Simulation summary

PBEsol+U predicts that NdCoSb2 [P4/nmm] has a DOS near E_F (about ±0.2 eV) of 0.568 states/eV per atom, a spin polarisation in the vicinity of the Fermi level of 14.86 % and a maximum spin magnetic moment on a single atom of 3.023 μ_B. DFT-PBEsol predicts that Zr incorporated on the Sc sublattice in Sc2PdAu [P4/mmm] (on 1 of 16 sublattice sites) has a substitutional energy of 0.69 eV. HISS predicts that Ag incorporated on the Zr sublattice in rock-salt zirconium nitride (on 1 of 27 sublattice sites) has a DOS near E_F (about ±0.4 eV) of 0.224 states/eV per atom. SCAN+rVV10 gives In incorporated on the Ta sublattice in Ba2TaNbO6 [Fm-3m] (on 1 of 4 sublattice sites) (remark: doubtful: it includes the strain energy of another functional's geometry) a substitutional energy of 2.81 eV. DFT (r2SCAN) predicts that neutral Mg on the Ni site in MgNi2In [P4/mmm] (32-atom supercell) has a DOS near E_F (about ±0.4 eV) of 0.503 states/eV per atom. r²SCAN+D3(BJ) predicts that a sheet of TaSn2S4Se2 [C2/m] (2 layers) has a workfunction of 5.44 eV. hybrid DFT (HSE06) predicts that a (100) slab of PbSbO2I [Cmcm] (11.5-Å-thick slab) has an ionisation energy of 6.71 eV. DFT-PBEsol predicts that a (100) slab of Fe2Ir [C2/m] (16.7-Å-thick slab) has a net magnetization of 1.57 μ_B/atom. r²SCAN+SOC predicts that Ga5AlSn [P4/mmm] has a DOS near E_F (about ±0.4 eV) of 0.362 states/eV per atom. hybrid DFT (HSE06) predicts that a (001) slab of Ni2PtF8 [C2/m] (8.3-Å-thick slab) (remark: not the ground state) has a theoretical energy band gap of 4.24 eV. DFT-PBEsol predicts that the (010) surface of HfTi7N4 [Imm2] (10.4 Å film) has a workfunction of 3.62 eV. HISS gives the (10-10) surface of In3PAs2 [P-3m1] (10.2 Å film) (remark: doubtful: it includes the strain energy of another functional's geometry) a surface energy of 0.70 J m⁻².